DFT results

[LDA] rocksalt TiC in Fm-3m, cubic, +2% uniaxial strain along [111], other dimensions held: D(E) averaged from about 0.2 eV below to about 0.2 eV above EF = 0.157 states/eV per atom, average band velocity magnitude at EF = 5.300 10⁵ m/s, strain energy Es = 6.216 meV/atom, uniaxial stress σ (positive in tension) = 10.29 GPa
[HSE12] TiAl5 in Cm: D(E) averaged from about 0.2 eV below to about 0.2 eV above EF = 0.324 states/eV per atom
[SCAN+rVV10] Ca2Pd2In in Immm, orthorhombic, on the lattice of Ca2Pd2Ag: D(E) averaged from about 0.2 eV below to about 0.2 eV above EF = 0.522 states/eV per atom
[optB88-vdW] ScZrN in P3m1, trigonal: D(E) averaged from about 0.2 eV below to about 0.2 eV above EF = 0.718 states/eV per atom, average band velocity magnitude at EF = 2.389 10⁵ m/s, direction-averaged Drude plasma frequency = 2.767 eV, intraband plasma frequency ωp (E ∥ ab) = 3.017 eV, c-axis Drude plasma frequency = 2.183 eV, ⟨ρλ⟩ (orientational average) = 20.01 10⁻¹⁶ Ω m²